Simulation summary

formula & symmetry & case & method & remark & ΔEf [eV per atom] \\
\hline
PbSn3Te4 & #221 & - & r2SCAN+rVV10 & - & -0.33 \\
VxMo1−xP4 (x = 0.75) & #15 & chemically disordered alloy & r²SCAN & - & -0.43 \\
Ti4C3N & #166 & - & r²SCAN & - & -1.25 \\
GdVxTi1−xO3 (x = 0.125) & #62 & chemically disordered alloy & r2SCAN+U & - & -3.51 \\
Sb8Te9 & #166 & - & r2SCAN+rVV10 & - & -0.12 \\
Sc4SiSe3 & #139 & - & r²SCAN & - & -1.62 \\
CdxMg1−xGeAs2 (x = 0.125) & #122 & chemically disordered alloy & r2SCAN+rVV10 & - & -0.32 \\
SrHf0.625Sn0.375O3 & I4/mcm & random alloy & r²SCAN & The cell didn't keep the structure that is given, since the atoms of one kind of site moved 0.32 Å together, so its values are those of a distorted form & -3.22 \\